Compound	System	Method	Remark	H(298 K) − ΣH(free reactants, 298 K) [kJ/mol]
ligand-exchange intermediate for IrF<sub>6</sub>(g) + In(CH<sub>3</sub>)<sub>3</sub>(g) → Ir(CH<sub>3</sub>)F<sub>5</sub>(g) + In(CH<sub>3</sub>)<sub>2</sub>F(g)	multiplicity 4, sole reacting bonds old Ir-F and new In-F	ωB97M-V//ωB97X-D3(BJ)	not checked against measurements; strong spin-orbit coupling is left out	-220.7
pre-reactive complex for the oxidative addition reaction Ru(CH<sub>2</sub>CHCH<sub>2</sub>)<sub>2</sub> + CH<sub>4</sub> → RuH(CH<sub>2</sub>CHCH<sub>2</sub>)<sub>2</sub>(CH<sub>3</sub>) in the gas phase	multiplicity: singlet	ωB97M-V//ωB97X-D3(BJ)	not checked against measurements	-29.4
product complex of the gas-phase ligand exchange Sc(N(CH3)2)3 + Zn(C2H5)2 → Sc(N(CH3)2)2(C2H5) + Zn(N(CH3)2)(C2H5)	multiplicity: singlet	ωB97M-V//ωB97X-D3(BJ)	not checked against measurements	-125.6
reactant-side complex (gas-phase protolysis, Ta(CH<sub>3</sub>)Cl<sub>2</sub>F<sub>2</sub> + HF → TaCl<sub>2</sub>F<sub>3</sub> + CH<sub>4</sub>)	multiplicity: singlet	ωB97M-V//ωB97X-D3(BJ)	not checked against measurements	-20.6